Relaxed structures from a DFT study of interstitial H near the interface of HfO2 on GaN(0001)

They can include metastable forms and reference structures, such as a clean host or a free molecule. Learned potentials proposed many of the starting structures, and made any amorphous part.

A periodic cell (Ga75H5Hf36N75O73, charge +1), relaxed in r2SCAN:
264
Lattice="11.4785 0 0 -0.4415 11.47 0 0.3635 -0.1144 23.3649" pbc="T T T"
N 8.94 2.578 0.042
N 6.723 0.417 0.068
N 5.799 3.351 0.061
N 2.576 3.966 0.114
N 10.993 4.715 0.126
N 4.907 6.368 0.097
N 1.837 7.018 0.115
N 10.252 7.869 0.087
N 0.997 10.246 0.099
N 0.575 1.578 0.167
N 7.003 8.623 0.197
N 4.172 9.369 0.163
N 8.022 5.627 0.26
N 9.332 10.915 0.32
N 3.674 0.971 0.379
Ga 4.391 4.553 0.711
Ga 0.557 8.422 0.699
Ga 8.818 9.069 0.726
Ga 8.485 0.825 0.791
Ga 10.734 2.896 0.804
Ga 7.557 3.782 0.781
Ga 1.273 5.258 0.8
Ga 9.846 6.102 0.818
Ga 5.85 10.071 0.837
Ga 2.792 10.593 0.778
Ga 5.4 1.611 0.88
Ga 2.246 2.189 0.908
Ga 6.643 6.849 0.944
Ga 3.563 7.606 0.859
Ga -0.337 11.377 0.985
N 8.473 0.754 2.75
N 7.584 3.807 2.746
N 4.452 4.565 2.706
N 0.518 8.387 2.696
N 8.886 9.128 2.719
N 5.385 1.533 2.807
N 2.269 2.251 2.834
N 10.679 2.995 2.77
N 1.364 5.312 2.755
N 9.785 6.094 2.768
N 6.672 6.848 2.842
N 3.585 7.619 2.788
N 5.829 9.968 2.787
N 2.732 10.659 2.758
N -0.371 11.408 2.878
Ga 6.716 0.264 3.432
Ga 3.613 0.972 3.412
Ga 8.907 2.527 3.411
Ga 5.804 3.329 3.396
Ga 2.704 4.054 3.402
Ga 11.09 4.794 3.408
Ga 8.028 5.581 3.427
Ga 4.892 6.328 3.419
Ga 1.805 7.102 3.392
Ga 10.229 7.887 3.381
Ga 7.135 8.659 3.412
Ga 4.062 9.411 3.405
Ga 0.983 10.132 3.428
Ga 9.313 10.903 3.415
Ga 0.504 1.742 3.465
N 5.81 3.306 5.348
N 6.707 0.233 5.371
N 3.605 0.984 5.359
N 0.499 1.756 5.401
N 8.904 2.522 5.371
N 2.71 4.06 5.359
N 11.095 4.811 5.37
N 8.017 5.588 5.376
N 4.912 6.35 5.365
N 1.818 7.108 5.355
N 10.22 7.88 5.35
N 7.135 8.643 5.366
N 4.051 9.399 5.359
N 0.956 10.153 5.379
N 9.329 10.92 5.366
Ga 8.467 0.732 6.017
Ga 5.376 1.507 5.971
Ga 2.279 2.264 5.984
Ga 10.663 3.038 6.036
Ga 7.579 3.8 5.997
Ga 4.479 4.569 5.99
Ga 1.381 5.328 6.006
Ga 9.784 6.101 6.011
Ga 6.681 6.865 6.005
Ga 3.584 7.623 5.999
Ga 0.497 8.376 6.018
Ga 8.896 9.144 6.024
Ga 5.812 9.915 6.003
Ga 2.726 10.669 5.999
Ga 11.097 11.431 6.002
N 5.385 1.491 7.91
N 2.28 2.267 7.93
N 7.587 3.795 7.948
N 4.49 4.569 7.933
N 2.718 10.674 7.947
N 11.537 -0.019 7.955
N 8.469 0.72 7.97
N 10.672 3.044 8.009
N 1.381 5.331 7.975
N 9.777 6.1 7.975
N 6.676 6.872 7.967
N 3.579 7.623 7.961
N 0.486 8.379 7.978
N 8.894 9.152 7.983
N 5.804 9.908 7.952
Ga 3.621 0.999 8.54
Ga 5.808 3.271 8.533
Ga 2.729 4.046 8.546
Ga 6.692 0.214 8.586
Ga 0.533 1.748 8.6
Ga 8.893 2.501 8.586
Ga 11.095 4.845 8.639
Ga 8.003 5.592 8.583
Ga 4.906 6.353 8.594
Ga 1.819 7.118 8.609
Ga 7.127 8.66 8.636
Ga 4.045 9.406 8.596
Ga 0.941 10.179 8.568
Ga 9.354 10.924 8.645
Ga 10.195 7.879 8.65
N 6.699 0.201 10.535
N 3.644 1.008 10.467
N 5.813 3.253 10.46
N 2.762 4.038 10.486
N 7.976 5.586 10.535
N 0.933 10.196 10.507
N 0.564 1.764 10.58
N 8.892 2.481 10.561
N 4.878 6.356 10.564
N 1.794 7.117 10.597
N 10.182 7.879 10.613
N 7.115 8.679 10.592
N 4.028 9.415 10.553
N 9.376 10.932 10.613
N 11.101 4.857 10.655
Ga 2.37 2.268 11.129
Ga 10.671 3.029 11.077
Ga 7.546 3.783 11.052
Ga 4.527 4.528 11.116
Ga 1.464 5.278 11.136
Ga 6.667 6.894 11.141
Ga 0.463 8.448 11.127
Ga 2.706 10.718 11.084
Ga 8.44 0.668 11.171
Ga 5.397 1.492 11.163
Ga 3.562 7.656 11.191
Ga 11.576 -0.023 11.26
Ga 9.697 6.118 11.301
Ga 5.769 9.941 11.268
Ga 8.875 9.158 11.356
O 10.59 2.81 12.936
O 7.506 3.675 12.923
O 4.811 4.228 12.945
H 8.85 9.245 12.907
O 2.499 11.036 12.869
O 5.378 1.282 12.971
O 2.508 2.399 13.029
O 2.057 5.266 12.953
O 6.409 6.901 12.989
O 0.622 8.632 13.008
O 0.33 0.087 13.138
O 8.302 0.613 13.101
O 9.237 6.225 13.079
O 3.382 7.871 13.082
O 5.627 9.934 13.131
Hf 8.808 2.474 13.904
Hf 1.53 7.048 13.891
Hf 0.693 1.94 13.98
Hf 6.446 5.106 14.083
Hf 3.921 0.837 14.162
Hf 5.138 8.044 14.169
Hf 3.348 4.352 14.327
Hf 1.23 10.205 14.337
O 4.7 6.035 14.616
Hf 6.869 11.095 14.623
O 11.434 5.991 14.692
Hf 9.423 6.183 15.012
O 6.812 9.016 14.969
O 8.939 4.106 15.064
O 1.877 0.822 15.162
O 1.483 3.414 15.217
O 3.083 10.458 15.171
O 10.457 1.845 15.374
O 3.983 2.551 15.449
O 2.412 5.908 15.444
O 7.751 1.712 15.533
O 1.466 8.275 15.488
O 5.561 0.408 15.56
O 7.426 6.333 15.578
O 6.042 4.095 15.783
O -0.149 10.165 15.808
O 8.543 10.73 15.865
O 4.307 8.398 16.11
O 9.688 7.947 16.227
Hf 0.688 4.96 16.34
Hf 7.835 8.853 16.635
Hf 10.704 0.182 16.668
Hf 6.011 2.242 16.708
Hf 9.363 3.136 16.91
O 9.974 5.252 16.863
Hf 4.187 10.409 16.857
Hf 2.497 2.225 16.994
Hf 2.989 7.167 16.971
O 6.239 10.197 17.125
Hf -0.018 8.599 17.184
O 4.639 5.858 17.296
O 2.391 4.335 17.412
Hf 6.674 5.47 17.415
O 0.839 1.2 17.544
O 0.687 6.603 17.542
O 7.533 3.444 17.607
O 11.388 3.593 17.61
O 3.531 0.528 17.684
O 6.896 7.523 17.903
O 2.043 8.928 17.854
O 9.809 1.428 18.063
O 4.441 2.87 18.086
O 10.632 10.213 18.208
O 6.045 0.908 18.427
O 8.19 9.61 18.658
Hf 3.792 4.783 18.805
O 8.411 5.803 18.826
O 4.432 9.81 18.846
Hf 10.39 5.632 18.858
O 3.094 6.773 19.044
O 10.346 7.667 19.124
Hf 6.373 10.575 19.136
Hf 11.546 2.254 19.186
O 5.855 4.872 19.239
O 2.255 2.556 19.313
Hf 4.195 1.28 19.555
O 10.083 3.718 19.636
Hf 7.938 7.62 19.682
Hf 2.841 8.932 19.697
Hf 9.63 10.517 19.953
O 8.302 0.217 20.429
O 11.369 0.601 20.353
O 2.349 10.731 20.363
O 6.438 8.96 20.454
O 1.512 5.057 20.565
O 5.614 2.48 20.68
O 5.614 0.033 20.849
O 1.329 7.863 20.82
O 3.968 4.699 20.984
O 9.027 8.792 21.012
Hf 6.145 4.455 21.133
O 10.139 5.896 21.069
O 4.001 7.921 21.124
O 6.924 6.471 21.153
O 11.182 9.881 21.211
O 0.25 2.893 21.27
O 7.956 3.456 21.268
Hf 10.821 7.862 21.301
O 2.99 1.487 21.38
Hf 2.639 6.452 21.409
Hf 7.183 1.482 21.549
Hf 2.19 3.34 21.467
H 4.84 10.861 21.493
Hf 1.439 -0.05 21.631
Hf 10.028 3.935 21.668
Hf 5.809 7.998 22.054
H 8.277 5.743 22.633
H 3.972 0.987 22.728
H 9.791 10.805 22.673

A periodic cell (Ga75H5Hf36N75O73, charge -1), relaxed in r2SCAN:
264
Lattice="11.4785 0 0 -0.4415 11.47 0 0.3635 -0.1144 23.3649" pbc="T T T"
N 6.726 0.506 0.11
N 8.968 2.596 0.078
N 5.773 3.368 0.078
N 2.564 3.952 0.114
N 4.893 6.348 0.116
N 1.824 7.001 0.133
N 10.25 7.86 0.099
N 0.977 10.241 0.12
N 0.555 1.563 0.201
N 10.984 4.715 0.151
N 8.023 5.6 0.266
N 7.03 8.542 0.277
N 4.105 9.294 0.289
N 9.309 10.904 0.345
N 3.665 0.957 0.38
Ga 4.371 4.56 0.719
Ga 0.557 8.412 0.7
Ga 8.804 9.047 0.748
Ga 5.847 10.083 0.673
Ga 8.487 0.849 0.792
Ga 10.739 2.902 0.824
Ga 7.547 3.766 0.773
Ga 1.262 5.248 0.796
Ga 9.833 6.096 0.825
Ga 2.786 10.57 0.78
Ga 5.379 1.634 0.894
Ga 2.238 2.177 0.894
Ga 6.614 6.814 0.941
Ga 3.563 7.567 0.885
Ga -0.356 11.36 1.002
N 4.439 4.55 2.728
N 0.512 8.374 2.711
N 8.889 9.119 2.745
N 5.827 9.967 2.738
N 8.472 0.752 2.762
N 5.369 1.53 2.824
N 2.261 2.241 2.834
N 10.675 2.99 2.796
N 7.575 3.796 2.755
N 1.356 5.3 2.764
N 9.776 6.086 2.784
N 3.572 7.587 2.83
N 2.717 10.656 2.775
N 6.658 6.82 2.863
N -0.38 11.397 2.899
Ga 6.705 0.241 3.402
Ga 3.602 0.962 3.412
Ga 8.899 2.52 3.413
Ga 5.795 3.321 3.4
Ga 2.693 4.041 3.403
Ga 11.084 4.788 3.412
Ga 8.017 5.572 3.429
Ga 4.884 6.311 3.432
Ga 1.797 7.088 3.401
Ga 10.224 7.878 3.388
Ga 7.111 8.653 3.37
Ga 4.072 9.401 3.358
Ga 0.979 10.12 3.431
Ga 9.302 10.896 3.419
Ga 0.5 1.732 3.465
N 4.047 9.391 5.345
N 6.701 0.224 5.361
N 3.598 0.977 5.367
N 0.495 1.747 5.408
N 8.899 2.515 5.381
N 5.805 3.299 5.359
N 2.702 4.05 5.369
N 11.091 4.804 5.38
N 8.014 5.578 5.386
N 4.907 6.337 5.385
N 1.808 7.098 5.371
N 10.215 7.87 5.362
N 7.127 8.635 5.353
N 0.95 10.143 5.389
N 9.322 10.913 5.376
Ga 8.456 0.724 6.009
Ga 5.373 1.496 5.962
Ga 2.274 2.255 5.985
Ga 10.658 3.029 6.034
Ga 7.573 3.793 5.998
Ga 4.472 4.558 5.994
Ga 1.376 5.319 6.01
Ga 9.779 6.092 6.012
Ga 6.677 6.861 5.996
Ga 3.58 7.62 5.988
Ga 0.491 8.367 6.022
Ga 8.883 9.134 6.012
Ga 5.806 9.905 5.984
Ga 2.725 10.657 5.987
Ga 11.091 11.422 5.999
N 5.382 1.484 7.908
N 2.277 2.259 7.933
N 4.485 4.56 7.941
N 5.8 9.902 7.944
N 2.715 10.666 7.942
N 11.534 -0.026 7.955
N 8.464 0.714 7.968
N 10.67 3.038 8.01
N 7.583 3.789 7.953
N 1.378 5.324 7.982
N 9.774 6.093 7.98
N 6.673 6.866 7.966
N 3.575 7.618 7.96
N 0.483 8.373 7.984
N 8.889 9.145 7.978
Ga 3.618 0.99 8.536
Ga 5.804 3.262 8.534
Ga 2.724 4.038 8.55
Ga 6.687 0.206 8.58
Ga 0.53 1.74 8.597
Ga 8.89 2.495 8.581
Ga 11.092 4.838 8.642
Ga 7.998 5.587 8.582
Ga 4.902 6.348 8.59
Ga 1.818 7.112 8.611
Ga 10.191 7.874 8.647
Ga 7.123 8.654 8.628
Ga 4.042 9.4 8.59
Ga 0.94 10.174 8.565
Ga 9.35 10.917 8.637
N 6.697 0.197 10.528
N 3.641 1.002 10.463
N 5.811 3.246 10.461
N 2.758 4.03 10.487
N 7.975 5.582 10.534
N 4.027 9.411 10.548
N 0.932 10.193 10.502
N 0.562 1.757 10.571
N 8.892 2.478 10.552
N 4.875 6.35 10.56
N 1.795 7.112 10.598
N 10.181 7.876 10.608
N 7.114 8.674 10.583
N 9.376 10.926 10.604
N 11.102 4.852 10.655
Ga 7.547 3.777 11.049
Ga 2.366 2.26 11.132
Ga 10.672 3.022 11.075
Ga 4.522 4.522 11.118
Ga 1.466 5.273 11.145
Ga 6.664 6.891 11.14
Ga 0.462 8.445 11.124
Ga 2.704 10.712 11.086
Ga 8.441 0.665 11.162
Ga 5.394 1.485 11.165
Ga 3.565 7.652 11.197
Ga 11.574 -0.026 11.262
Ga 9.698 6.115 11.301
Ga 8.873 9.154 11.348
Ga 5.768 9.935 11.263
O 10.599 2.803 12.925
O 7.518 3.674 12.917
O 4.8 4.218 12.939
H 8.845 9.245 12.899
O 2.492 11.031 12.865
O 5.371 1.267 12.969
O 2.498 2.39 13.024
O 2.069 5.268 12.951
O 6.406 6.91 12.979
O 0.616 8.635 12.996
O 0.319 0.091 13.132
O 8.315 0.613 13.077
O 9.248 6.238 13.072
O 3.39 7.879 13.079
O 5.636 9.925 13.12
Hf 8.817 2.474 13.907
Hf 1.535 7.055 13.889
Hf 0.695 1.943 13.995
Hf 6.451 5.104 14.073
Hf 3.908 0.829 14.171
Hf 5.145 8.049 14.189
Hf 3.361 4.359 14.346
Hf 1.219 10.204 14.347
O 4.705 6.041 14.601
Hf 6.871 11.107 14.601
O 11.444 5.989 14.673
Hf 9.431 6.202 15.014
O 6.813 9.032 14.986
O 8.981 4.101 15.058
O 1.867 0.811 15.152
O 1.486 3.423 15.218
O 3.073 10.458 15.168
O 10.463 1.859 15.378
O 3.974 2.545 15.443
O 2.422 5.93 15.426
O 5.561 0.385 15.539
O 7.725 1.703 15.478
O 7.435 6.285 15.522
O 1.448 8.291 15.471
O 6.024 4.096 15.753
O 11.323 10.177 15.814
O 8.542 10.778 15.856
O 4.292 8.396 16.111
O 9.695 7.964 16.206
Hf 0.7 4.976 16.334
Hf 10.719 0.2 16.692
Hf 6.004 2.225 16.686
Hf 7.857 8.912 16.662
Hf 9.389 3.166 16.916
O 9.998 5.284 16.853
Hf 4.185 10.412 16.866
Hf 2.525 2.254 17.045
Hf 2.981 7.152 17.002
Hf -0.011 8.604 17.199
O 6.214 10.159 17.169
O 4.661 5.875 17.294
O 2.428 4.387 17.383
Hf 6.682 5.454 17.398
O 0.846 1.236 17.547
O 0.734 6.62 17.514
O 7.542 3.449 17.562
O 3.555 0.571 17.673
O 11.394 3.648 17.654
O 6.994 7.47 17.811
O 2.045 8.928 17.852
O 9.811 1.46 18.049
O 4.457 2.892 18.076
O 10.639 10.225 18.212
O 6.107 0.942 18.322
O 8.203 9.627 18.653
Hf 3.837 4.781 18.815
O 8.439 5.75 18.821
Hf 10.411 5.61 18.883
O 4.36 9.929 18.86
O 3.1 6.772 19.058
O 10.398 7.653 19.103
Hf 11.552 2.272 19.215
Hf 6.357 10.572 19.191
O 2.204 2.679 19.307
O 5.879 4.916 19.255
Hf 4.331 1.238 19.594
O 10.073 3.698 19.665
Hf 7.923 7.561 19.673
Hf 2.831 8.957 19.723
Hf 9.609 10.505 19.965
O 6.331 8.751 20.161
O 11.366 0.594 20.336
O 8.329 0.186 20.445
O 2.253 10.707 20.373
O 1.436 5.107 20.638
O 5.682 0.13 20.721
O 5.533 2.577 20.674
O 1.306 7.884 20.828
O 3.936 4.753 20.978
O 8.987 8.752 20.988
O 10.115 5.892 21.072
Hf 6.166 4.504 21.184
O 6.971 6.477 21.196
O 3.957 7.981 21.155
O 0.246 2.886 21.301
O 7.926 3.446 21.287
Hf 10.805 7.856 21.31
O 11.114 9.887 21.272
O 2.949 1.483 21.351
Hf 2.192 3.362 21.433
Hf 2.636 6.473 21.427
Hf 7.062 1.392 21.508
Hf 1.408 -0.035 21.648
Hf 9.995 3.921 21.694
Hf 5.813 8.163 22.01
H 6.259 9.93 22.146
H 8.262 5.755 22.649
H 3.989 0.938 22.725
H 9.781 10.78 22.699

A periodic cell (Ga75H5Hf36N75O73, charge -1), relaxed in r2SCAN:
264
Lattice="11.4785 0 0 -0.4415 11.47 0 0.3635 -0.1144 23.3649" pbc="T T T"
N 6.705 0.429 0.076
N 8.961 2.626 0.105
N 5.771 3.389 0.091
N 2.573 3.976 0.139
N 10.98 4.742 0.145
N 4.888 6.393 0.118
N 1.824 7.041 0.079
N 10.242 7.886 0.087
N 0.569 1.646 0.23
N 6.989 8.65 0.194
N 4.154 9.354 0.217
N 0.96 10.28 0.198
N 8.002 5.65 0.271
N 9.321 10.95 0.306
N 3.67 0.98 0.419
Ga 4.369 4.585 0.719
Ga 0.551 8.441 0.693
Ga 8.809 9.098 0.694
Ga 8.474 0.865 0.766
Ga 10.74 2.943 0.844
Ga 7.542 3.801 0.778
Ga 1.267 5.29 0.772
Ga 9.831 6.12 0.813
Ga 5.828 10.082 0.832
Ga 2.783 10.595 0.782
Ga 5.394 1.638 0.882
Ga 2.245 2.207 0.933
Ga 6.622 6.88 0.932
Ga 3.531 7.611 0.859
Ga -0.351 11.436 0.974
N 8.461 0.777 2.745
N 4.44 4.588 2.726
N 0.506 8.398 2.708
N 8.877 9.152 2.711
N 5.38 1.554 2.818
N 10.671 3.027 2.814
N 7.569 3.829 2.757
N 1.354 5.335 2.753
N 9.771 6.117 2.776
N 6.66 6.87 2.844
N 3.568 7.629 2.803
N 5.82 9.986 2.796
N 2.725 10.675 2.78
N 2.268 2.271 2.868
N -0.39 11.437 2.892
Ga 6.71 0.281 3.426
Ga 3.609 0.986 3.415
Ga 8.895 2.548 3.408
Ga 5.792 3.35 3.397
Ga 2.691 4.079 3.404
Ga 11.083 4.824 3.411
Ga 8.015 5.603 3.423
Ga 4.881 6.35 3.418
Ga 1.791 7.118 3.395
Ga 10.217 7.91 3.372
Ga 7.128 8.679 3.401
Ga 4.052 9.422 3.399
Ga 0.966 10.154 3.412
Ga 9.302 10.927 3.405
Ga 0.496 1.762 3.47
N 6.7 0.246 5.374
N 3.6 0.997 5.371
N 0.492 1.772 5.415
N 8.894 2.536 5.378
N 5.801 3.321 5.356
N 2.701 4.079 5.37
N 11.087 4.832 5.381
N 8.009 5.604 5.381
N 4.907 6.365 5.373
N 1.809 7.122 5.366
N 10.209 7.896 5.353
N 7.129 8.657 5.366
N 4.044 9.41 5.364
N 0.946 10.167 5.379
N 9.317 10.934 5.368
Ga 11.53 -0.027 5.995
Ga 8.46 0.746 6.015
Ga 5.371 1.52 5.97
Ga 2.272 2.28 5.981
Ga 10.654 3.054 6.033
Ga 7.572 3.816 5.995
Ga 4.47 4.585 5.991
Ga 1.372 5.344 6.013
Ga 9.775 6.118 6.013
Ga 6.674 6.88 6.005
Ga 3.577 7.636 5.999
Ga 0.488 8.39 6.015
Ga 8.887 9.158 6.022
Ga 5.805 9.927 5.998
Ga 2.716 10.679 5.992
N 5.382 1.5 7.912
N 2.274 2.278 7.93
N 7.583 3.807 7.95
N 4.484 4.58 7.936
N 2.711 10.678 7.945
N 11.531 -0.013 7.953
N 8.464 0.729 7.97
N 10.666 3.055 8.01
N 1.374 5.34 7.983
N 9.771 6.11 7.982
N 6.671 6.88 7.971
N 3.574 7.631 7.965
N 0.48 8.385 7.979
N 8.888 9.16 7.985
N 5.799 9.915 7.951
Ga 3.613 1.005 8.529
Ga 5.803 3.282 8.531
Ga 6.688 0.22 8.584
Ga 0.526 1.755 8.595
Ga 8.888 2.51 8.585
Ga 2.723 4.056 8.55
Ga 11.09 4.853 8.647
Ga 7.997 5.601 8.591
Ga 4.901 6.362 8.6
Ga 1.814 7.126 8.614
Ga 7.122 8.666 8.64
Ga 4.04 9.413 8.597
Ga 0.934 10.184 8.567
Ga 9.349 10.932 8.643
Ga 10.191 7.887 8.656
N 6.695 0.202 10.529
N 3.635 1.011 10.451
N 5.811 3.261 10.455
N 2.758 4.042 10.487
N 7.974 5.589 10.543
N 0.927 10.193 10.504
N 0.557 1.762 10.569
N 8.889 2.484 10.556
N 4.874 6.36 10.567
N 1.795 7.119 10.597
N 10.181 7.881 10.619
N 7.112 8.68 10.594
N 4.026 9.417 10.554
N 9.372 10.934 10.609
N 11.1 4.859 10.662
Ga 5.388 1.497 11.142
Ga 2.362 2.268 11.126
Ga 10.669 3.028 11.08
Ga 7.544 3.783 11.06
Ga 4.523 4.532 11.124
Ga 0.465 8.446 11.14
Ga 2.701 10.721 11.076
Ga 8.435 0.671 11.172
Ga 1.466 5.283 11.153
Ga 6.662 6.896 11.157
Ga 3.56 7.659 11.205
Ga 11.574 -0.023 11.262
Ga 9.695 6.12 11.315
Ga 5.766 9.943 11.279
Ga 8.872 9.162 11.356
O 5.356 1.287 12.938
O 10.598 2.792 12.929
O 7.516 3.659 12.925
O 4.811 4.225 12.942
H 8.847 9.25 12.907
O 2.488 11.034 12.853
O 2.487 2.39 13.009
O 2.069 5.271 12.962
O 6.406 6.893 12.995
O 0.632 8.614 13.014
O 0.322 0.071 13.133
O 8.308 0.6 13.089
O 9.244 6.223 13.088
O 3.387 7.862 13.089
O 5.646 9.918 13.134
Hf 8.819 2.455 13.919
Hf 1.539 7.037 13.935
Hf 0.698 1.923 13.983
Hf 6.463 5.089 14.096
Hf 3.934 0.811 14.154
Hf 5.129 8.022 14.204
Hf 3.365 4.352 14.347
Hf 1.24 10.187 14.347
O 4.714 6.02 14.62
Hf 6.905 11.06 14.629
O 11.444 5.966 14.699
Hf 9.432 6.172 15.032
O 6.813 8.984 14.986
O 1.9 0.796 15.141
O 8.958 4.085 15.066
O 3.115 10.405 15.123
O 1.487 3.401 15.206
O 10.473 1.827 15.37
O 3.986 2.542 15.395
O 5.595 0.371 15.502
O 7.774 1.678 15.524
O 2.428 5.909 15.47
O 1.449 8.274 15.512
O 7.435 6.3 15.575
O 6.045 4.071 15.767
O -0.131 10.158 15.814
O 8.568 10.703 15.86
O 4.282 8.343 16.137
O 9.696 7.926 16.218
Hf 0.697 4.933 16.356
Hf 10.723 0.166 16.683
Hf 6.003 2.19 16.698
Hf 7.849 8.83 16.664
Hf 4.223 10.367 16.826
Hf 9.369 3.113 16.928
O 9.976 5.238 16.869
Hf 2.529 2.201 16.973
Hf 2.977 7.116 17.089
O 6.252 10.166 17.121
Hf 0.006 8.58 17.208
O 4.645 5.817 17.314
O 2.405 4.308 17.392
Hf 6.665 5.431 17.432
O 3.626 0.549 17.517
O 0.865 1.198 17.54
O 0.704 6.569 17.55
O 7.534 3.417 17.588
O 11.383 3.586 17.638
O 6.915 7.48 17.901
O 1.997 8.86 17.941
O 4.448 2.832 18.036
O 9.819 1.409 18.055
O 10.632 10.19 18.197
O 6.108 0.91 18.345
O 8.198 9.575 18.66
Hf 3.818 4.678 18.828
O 8.401 5.75 18.84
O 4.405 9.809 18.816
Hf 10.378 5.581 18.878
O 3.097 6.639 19.104
O 10.321 7.621 19.114
Hf 11.572 2.223 19.217
Hf 6.358 10.557 19.16
O 5.865 4.825 19.252
O 2.269 2.606 19.354
Hf 4.227 1.165 19.55
O 10.062 3.661 19.642
Hf 7.935 7.58 19.705
Hf 2.776 9.154 19.818
O 2.223 11.093 19.778
Hf 9.646 10.484 19.956
O 11.383 0.556 20.335
O 8.318 0.15 20.423
O 6.445 8.908 20.423
O 1.429 5.012 20.643
O 5.639 0.036 20.716
O 5.504 2.501 20.686
O 1.282 7.79 20.698
O 3.932 4.681 20.991
O 9.037 8.761 21.021
O 10.09 5.855 21.074
O 3.976 7.975 21.105
O 11.238 9.816 21.145
Hf 6.152 4.389 21.163
O 6.889 6.457 21.172
O 0.222 2.853 21.293
O 7.919 3.372 21.275
Hf 2.627 6.441 21.293
Hf 10.824 7.812 21.289
O 2.998 1.427 21.429
Hf 7.022 1.304 21.465
Hf 2.178 3.292 21.487
Hf 1.167 11.282 21.525
H 2.375 9.805 21.601
Hf 9.992 3.877 21.674
Hf 5.751 8.02 22.034
H 8.264 5.759 22.641
H 9.806 10.871 22.662
H 3.972 0.975 22.765
